DFT results

DD-r2SCANH predicts that MgCdSTe [R3m, no. 160] (+2% (0001) biaxial strain) has a calculated direct band gap of 2.175 eV.